Simulation summary

Within r2SCAN+U, Ag2FeAlO4 (P-3m1) (at 600 K) is found to have a percentage ratio of third-order to harmonic forces under classical thermal sampling of 22, a percentage contribution of four-phonon processes to the scattering of heat-carrying phonons of 19 and a 100 × κ_C/(κ_P + κ_C) of 4.

La2O2(SeO3) (Pc, #7) was studied in DFT (r2SCAN), where its highest polar longitudinal optical phonon frequency equals 828 cm-1.

Ba2InAlO5 (P6_3/mmc, #194) was studied in DFT (r2SCAN), where its B_0 equals 108 GPa.

Within r2SCAN+U, SrFe2(SO3)4 (P2/m, #10) (T = 600 K) is found to have a percentage ratio of third-order to harmonic forces under classical thermal sampling of 21, a percentage contribution of four-phonon processes to the scattering of heat-carrying phonons of 27 and a 100 × κ_C/(κ_P + κ_C) of 30.

Within r2SCAN+rVV10, Be2(BO3)(OH)·H2O (P1, #1) (T = 300 K) is found to have a frequency at 50% cumulative lattice thermal conductivity for 100 nm grains of 149 cm-1 and a frequency at 90% cumulative lattice thermal conductivity for 100 nm grains of 540 cm-1.

CaB4S7 (Pmn21) (at 600 K) was studied in DFT (r2SCAN), where its frequency at 50% cumulative lattice thermal conductivity for 100 nm grains equals 230 cm-1 and its frequency at 90% cumulative lattice thermal conductivity for 100 nm grains equals 373 cm-1.

Within r2SCAN and r2SCAN+rVV10, LiH4IO6·H2O (P-1, #2) is found to have an ε_s of 6.2.

K3U2ZrO9 (P3m1, #156) was studied in r2SCAN+U, where its frequency of the highest phonon mode equals 836 cm-1, its highest LO phonon frequency at Γ equals 826 cm-1, its average phonon wavenumber equals 262 cm-1, its equivalent Debye temperature for the first phonon frequency moment equals 503 K, its largest phonon band gap equals 223 cm-1 and its vibrational zero-point energy equals 48.8 meV per atom.